crystal, space group, method, result
Sc5Pd4Sn, P4/mmm, r2SCAN, mean Bader basin volume (Sc) 11.3 Å³; mean Bader basin volume (Pd) 25.1 Å³; mean Bader basin volume (Sn) 31.4 Å³
tetragonal ScZn4, "I4/mmm, no. 139", r2SCAN, mean Bader basin volume (Sc) 12.7 Å³; mean Bader basin volume (Zn) 17.3 Å³